Computed values

| Compound | Symmetry | System | Theory | Remark | Result | lab value |
|---|---|---|---|---|---|---|
| hexagonal SnAuBa | #187 | - | r2SCAN | - | density ρ 7.96 g/cc; atomization energy per atom 3.69 eV per atom; total density of states (TDOS) at EF 0.67 per eV per atom | - |
| ZrCuSiAs-type MnLaAsO | #129 | transition: Néel | PBE+U linear response, mean field | - | molecular-field Néel point from a linear-response calculation 828 K | - |
| orthorhombic AgNa3S2 | #72 | gap: HSE06, wavelength: 2000, thickness: 500 | r2SCAN+rVV10 | - | calculated Kane energy EP of the lowest direct interband transition 0.00 eV | - |
| tetragonal Pa2Pb3O8 | #139 | - | r2SCAN | - | density ρ 9.56 g/cc; ΔE vs. competing phases 34 meV/atom; atomization energy per atom 6.02 eV per atom | - |
| HoAu4 | P21/m | - | PBE | 4f moments left out | magnetization M 0.00 μB/atom | - |
| Sr(IO3)2 | P-3 | - | r2SCAN+rVV10 | - | E_form -1.16 eV per atom | Sr(IO3)2 (P-1): formation enthalpy -1019.2 kJ/mol, or -1.1737 eV/atom (298 K) |
| rhombohedral AlF3 (aluminium fluoride) | #155 | - | r2SCAN | - | calculated band gap 9.17 eV | AlF3 (R-3c): band gap 11.0 eV (approximate value) |
| monoclinic GaBiO3 | #8 | - | r2SCAN | - | calculated band gap 2.63 eV | - |
| tetragonal FeLa2Sb4 | #113 | - | r2SCAN | - | maximum on-site magnetic moment 2.86 μ_B; net magnetization 0.00 T; absolute DOS spin polarization at EF 0.0 %; energy of the lowest non-ferromagnetic order relative to the ferromagnetic state -170 meV per magnetic atom | - |
| Cs3Se2Cl | P-62m | - | HSEsol | - | calculated minimum vertical gap between the valence and conduction bands 1.98 eV; density ρ 3.75 g/cc; ΔE vs. competing phases 60 meV/atom | - |
| monoclinic NaSbTe2 | #9 | - | r2SCAN | - | E_form -0.53 eV per atom | - |
| ZrWI7 | Cm | - | r2SCAN+rVV10 | - | calculated band gap 0.97 eV | - |